formula & system & method & remark & Bader charge of the reacting H atom at the transition state [e] & Bader charge of the reacting Ru atom at the transition state [e] \\
\hline
OH-terminated amorphous SiO$_2$ (4.1 OH nm⁻²) & reaction O-H* + RuO4 → O-RuO3(OH)* at a full inhibitor layer of CF3COOH (bound by CF3COOH + OH* → C2O2F3* + H2O; 3.4 per nm²), 1.45 nm² surface unit cell & r2SCAN+rVV10 & one patch of a glass that a learned potential made; the slab has a lower form & 0.65 & 2.44 \\